DFT results

SevenNet-0 (machine-learned potential) gives MgHg2Se3 (space group Imm2, no. 44) an enthalpy of formation of -0.53 eV atom⁻¹.

r2SCAN+rVV10 gives ordered Ge2SbTe2.5Se0.5 (space group Pm, no. 6) an enthalpy of formation of -0.01 eV atom⁻¹.

r2SCAN predicts that Co3Pt4Cu (space group P4/mmm, no. 123) has an enthalpy of formation of -0.17 eV atom⁻¹.

MACE-MPA-0 (machine-learned potential) predicts that BaLa8Ir4 (space group C2/m, no. 12) has an enthalpy of formation of -0.58 eV atom⁻¹.

MS0 predicts that Sb2ScBiSe3Te3 (space group Pm) (remark: doubtful: it includes the strain energy of another functional's geometry) has an enthalpy of formation of -0.55 eV atom⁻¹.

SG4 predicts that MgTi2CuZn2CdSi2 (space group Amm2, no. 38) has an enthalpy of formation of -0.28 eV atom⁻¹.

r2SCAN+SOC gives TiPt8 (space group I4/mmm, no. 139) (remark: doubtful: it includes the strain energy of another functional's geometry) an enthalpy of formation of -0.46 eV atom⁻¹.

LDA gives Ti2NbCo (space group P4/mmm, no. 123) (remark: doubtful: it includes the strain energy of another functional's geometry) an enthalpy of formation of -0.20 eV atom⁻¹.

HSE06 gives CaLa2Ag6 (space group P6/mmm, no. 191) (remark: doubtful: it includes the strain energy of another functional's geometry) an enthalpy of formation of -0.26 eV atom⁻¹.

LDA gives PdPtF8 (space group Imm2) (remark: doubtful: it relaxed to a cell whose proportions differ from the given one's by over 8%) an enthalpy of formation of -1.43 eV atom⁻¹.

SevenNet-0 (machine-learned potential) gives Mg2Au3Bi (space group P4/mmm, no. 123) an enthalpy of formation of -0.41 eV atom⁻¹.

LDA gives ZrTaC2 (space group P4/nmm) (remark: doubtful: it includes the strain energy of another functional's geometry) an enthalpy of formation of -0.85 eV atom⁻¹.

r2SCAN+rVV10 predicts that TiCr2MnO8 (space group Cm) has an enthalpy of formation of -2.38 eV atom⁻¹.

MS-B86bl predicts that SrPtSb (space group P-6m2, no. 187) (remark: doubtful: it includes the strain energy of another functional's geometry) has an enthalpy of formation of -0.96 eV atom⁻¹.

r2SCAN+rVV10 predicts that ordered Si0.5Sn0.5 (space group I2_13, no. 199) (remark: doubtful: it includes the strain energy of another functional's geometry) has an enthalpy of formation of 0.36 eV atom⁻¹.

r2SCAN+rVV10+SOC gives Ti4N (space group Cmmm) an enthalpy of formation of -0.88 eV atom⁻¹.

BEEF-vdW predicts that Ba3OsRu2Rh3P6 (space group F222, no. 22) (remark: doubtful: it includes the strain energy of another functional's geometry) has an enthalpy of formation of -0.95 eV atom⁻¹.

optB88-vdW gives SrLaO4 (space group C2/m) an enthalpy of formation of -2.72 eV atom⁻¹.

r2SCAN+D3(BJ)-ATM predicts that SrCa5O6 (space group C2/m, no. 12) (remark: doubtful: it includes the strain energy of another functional's geometry) has an enthalpy of formation of -3.22 eV atom⁻¹.

r2SCAN gives Y6BSe3S2 (space group C2/m, no. 12) an enthalpy of formation of -1.97 eV atom⁻¹.

PBEsol gives TiNi8 (space group I4/mmm, no. 139) an enthalpy of formation of -0.21 eV atom⁻¹.

r2SCAN+D3(BJ) gives a sheet of Li2PdBr6 (space group P-31m) (1 layer) an enthalpy of formation of -1.09 eV atom⁻¹.

r2SCAN+rVV10 gives ordered NbPtS3Te0.5Se0.5 (space group Cm, no. 8) (remark: doubtful: it includes the strain energy of another functional's geometry) an enthalpy of formation of -0.70 eV atom⁻¹.

PBEsol predicts that WHf2S6 (space group P-31m, no. 162) has an enthalpy of formation of -1.07 eV atom⁻¹.